First-principles data

1. In2Co3Te2 [#166], no spin: BLYP D(E) averaged from about 0.4 eV below to about 0.4 eV above E_F 1.024 states/eV per atom
2. Al2NP [#156], +1% biaxial strain in the (0001) plane: DFT-r2SCAN strain component in the direction normal to (0001) -0.496 %
3. In3GaAs2Bi2 [#115]: PBEsol+D3 mean atomic volume 31.3 Å^3/atom
4. HfMoAs4 [Cm]: DFT-PBEsol mean atomic volume 17.9 Å^3/atom
5. VMoS2Se2 [P-6m2], on the lattice of WMoS2Se2: DFT (LDA) D(E) averaged from about 0.2 eV below to about 0.2 eV above E_F 0.474 states/eV per atom, DOS spin polarization near E_F -2.90 %, largest local spin magnetic moment μ_spin 0.353 μB
6. W3Nb2C2N3 [#6]: PET-OMat-S (machine-learned potential) isotropic shear modulus μ (Hill approximation) 233.0 GPa, Young's modulus (Voigt–Reuss–Hill average) 573.3 GPa, Poisson's ratio (Voigt–Reuss–Hill average) 0.230, longitudinal sound velocity v_l (polycrystalline) 7.318 km s⁻¹, transverse wave speed c_T in a polycrystalline solid 4.333 km s⁻¹, Debye temperature Θ_D from the average sound velocity 647.5 K
7. K2NiF4-type ZrSr2O4, +1.6% biaxial strain in the (001) plane: revTPSS calculated minimum vertical band gap 3.276 eV
8. Al3Ba3SiGe2 [#155], +4.5% biaxial strain in the (0001) plane: PET-MAD-S 1.6 (machine-learned potential) mean atomic volume 29.7 Å^3/atom
9. ZrHfSr2O6 [#87], +1.6% biaxial strain in the (001) plane: DFT-PBEsol mean atomic volume 13.9 Å^3/atom
10. MoWSn2S8 [#25], +3% uniaxial strain along [100], other dimensions held: r2SCAN+rVV10 (remark: doubtful: a control may not isolate what it is meant to, or may not be quite as described) D(E) averaged from about 0.4 eV below to about 0.4 eV above E_F 0.283 states/eV per atom
11. TaAlS4 [#65], +2% uniaxial strain along [100]: revPBE D(E) averaged from about 0.2 eV below to about 0.2 eV above E_F 0.162 states/eV per atom
12. K3As [#194]: DFT-PBEsol isotropic shear modulus μ (Hill approximation) 6.88 GPa, Young's modulus (Voigt–Reuss–Hill average) 17.77 GPa, second-order elastic constant C11 25.39 GPa, second-order elastic constant C12 13.23 GPa, second-order elastic constant C13 4.69 GPa, second-order elastic constant C33 32.30 GPa
13. Cr4ZnCuO8 [#119], +2.4% biaxial strain in the (100) plane: DFT-PBEsol mean atomic volume 10.2 Å^3/atom
14. Fe4S2TeSe [#187]: DFT-r2SCAN D(E) averaged from about 0.2 eV below to about 0.2 eV above E_F 0.847 states/eV per atom
15. CdHgTe2 [P3m1], +2.4% uniaxial strain along [1-100]: DFT-PBE E_strain 2.105 meV/atom, uniaxial normal stress (compression negative) 0.841 GPa
16. Cd3S2Se [#156]: DFT-PBEsol mean atomic volume 25.9 Å^3/atom
17. ZnMgO2 [#166]: HSE06@PBE calculated band-gap energy 4.17 eV [expt.: Mg0.5Zn0.5O (alloy): band gap 4.5 eV (film)]
18. Pt3SSe5 [#156], -1.5% uniaxial strain along [11-20]: PBE+D3(BJ) lattice parameter along the a axis 3.740 Å, unit-cell edge length c 14.45 Å, theoretical density 9.703 g/cm3, average nearest-neighbour interatomic distance 2.494 Å, minimum first-shell distance around Se 2.501 Å, distance from selenium to the furthest atom in its first coordination sphere 2.523 Å
19. FeSe [#194], on the lattice of FeS: DFT-PBE average nearest-neighbour interatomic distance 2.308 Å, mean distance d_avg of the 6 nearest atoms from the Se site 2.308 Å
20. CrHfN2 [#174]: SevenNet-l3i5 (machine-learned potential) E_f -0.94 eV atom⁻¹
21. RuWO4 [#65], +2.4% biaxial strain in the (001) plane, other dimensions held: DFT-PBE average nearest-neighbour interatomic distance 2.007 Å, minimum first-shell distance around Ru 2.076 Å, distance from ruthenium to the furthest atom in its first coordination sphere 2.087 Å
22. Ga4In4SSe7 [#6]: CHGNet 0.3.0+D3(BJ) (machine-learned potential) mean atomic volume 25.7 Å^3/atom
23. RuB4 [#58], +2.4% uniaxial strain along [100], other dimensions held: DFT-PBE average nearest-neighbour interatomic distance 1.811 Å, minimum first-shell distance around B 1.733 Å, distance from boron to the furthest atom in its first coordination sphere 2.244 Å
24. HfSe2, ultrathin sheet, on the lattice of HfS2: DFT-PBE CBM depth below vacuum 5.02 eV
25. Ni7Sc2Eu2Ge2 [#55]: PBE+U E_f -0.35 eV atom⁻¹
26. CuAl2 [Fm-3m], on the lattice of PtAl2: DFT-PBEsol (remark: without LO-TO splitting) top zone-centre optical mode 242 cm⁻¹
27. Al2PSb [#156]: DFT-PBE (remark: without LO-TO splitting) top zone-centre optical mode 402 cm⁻¹
28. Al2PbTe4 [#97]: DFT-PBEsol theoretical density 5.928 g/cm3, average nearest-neighbour interatomic distance 2.747 Å, lattice parameter along the a axis 8.070 Å, unit-cell edge length c 6.639 Å, mean distance d_avg of the 8 nearest atoms from the Pb site 3.396 Å
29. rock-salt PbSe: DFT-PBE electron effective mass 0.13 m_e [expt.: electron mass 0.3 m_e (NaCl type, 300 K, density-of-states)]
30. PbSiC2 [#160], -3% biaxial strain in the (0001) plane: DFT-PBE lattice parameter along the a axis 3.316 Å, unit-cell edge length c 17.21 Å, theoretical density 7.880 g/cm3, average nearest-neighbour interatomic distance 1.959 Å, minimum first-shell distance around Si 1.836 Å, distance from silicon to the furthest atom in its first coordination sphere 1.994 Å
31. MoSTe [#160], at 4 GPa: PBE+D3(BJ) lattice parameter along the a axis 3.284 Å, unit-cell edge length c 18.30 Å, theoretical density 7.448 g/cm3, average nearest-neighbour interatomic distance 2.499 Å, minimum first-shell distance around S 2.398 Å, distance from sulfur to the furthest atom in its first coordination sphere 2.398 Å
32. Ga2SeTe2, ultrathin sheet, on the lattice of Sb2SeTe2: PET-MAD-S 1.6 (machine-learned potential) (remark: without LO-TO splitting) top zone-centre optical mode 177 cm⁻¹